With rev-vdW-DF2, we obtain for cyclo[CH(SiI2)CHCHCHCH] adsorbed on Si-terminated NiSi2(111) a shortest bond from adsorbate Si to surface Si of 2.30 Å, a shortest bond from adsorbate C to surface Si of 2.01 Å, a I-Si bond length within the adsorbate of 2.50 Å, a Si-C bond length within the adsorbate of 1.90 Å and a longest C-C bond length within the adsorbate of 1.56 Å.
Calculations on SiClF2 adsorbed on Ni/Si-terminated NiSi(010) (axes b < a < c) with rev-vdW-DF2 yield a shortest bond from adsorbate Si to surface Si of 2.34 Å, a shortest bond from adsorbate Cl to surface Ni of 2.57 Å, a F-Si bond length within the adsorbate of 1.60 Å and a Si-Cl bond length within the adsorbate of 2.11 Å.
Calculations on the SiBr3CH3 adsorbate on a Mo/Si-terminated (110) slab of tetragonal MoSi2 with rev-vdW-DF2 yield a shortest bond from adsorbate Si to surface Si of 2.47 Å, a shortest bond from adsorbate Br to surface Mo of 2.69 Å, a C-H bond length within the adsorbate of 1.10 Å, a C-Si bond length within the adsorbate of 1.89 Å and a longest Si-Br bond length within the adsorbate of 2.54 Å.
Calculations on SiH2 adsorbed on Si-terminated ZrSi2(021) (axes c < a < b) with rev-vdW-DF2 yield a shortest bond from adsorbate Si to surface Si of 2.32 Å, a shortest bond from adsorbate Si to surface Zr of 2.86 Å, a shortest bond from adsorbate H to surface Zr of 2.10 Å and a longest Si-H bond length within the adsorbate of 1.61 Å.
With rev-vdW-DF2, we obtain for Si3H8 adsorbed on C49 TiSi2(021) with Si termination (a < c < b setting) (remark: an adsorbate has partly split) a shortest bond from adsorbate Si to surface Si of 2.36 Å, a shortest bond from adsorbate Si to surface Ti of 2.63 Å, a shortest bond from adsorbate H to surface Ti of 1.90 Å, a shortest bond from adsorbate H to surface Si of 1.79 Å, a longest Si-H bond length within the adsorbate of 1.73 Å and a longest Si-Si bond length within the adsorbate of 2.92 Å.
With rev-vdW-DF2, we obtain for adsorbed SiI on Si-terminated tetragonal WSi2(112) a shortest bond from adsorbate Si to surface Si of 2.30 Å, a shortest bond from adsorbate Si to surface W of 2.52 Å and a Si-I bond length within the adsorbate of 2.48 Å.
Calculations on SiH adsorbed on Si-terminated PtSi(011) (axes b < a < c) with rev-vdW-DF2 yield a shortest bond from adsorbate Si to surface Si of 2.39 Å, a shortest bond from adsorbate Si to surface Pt of 2.42 Å and a Si-H bond length within the adsorbate of 1.50 Å.
Calculations on SiBrCl adsorbed on Si-terminated TaSi2(10-12) with rev-vdW-DF2 yield a shortest bond from adsorbate Si to surface Si of 2.40 Å, a shortest bond from adsorbate Si to surface Ta of 2.56 Å, a Cl-Si bond length within the adsorbate of 2.08 Å and a Si-Br bond length within the adsorbate of 2.26 Å.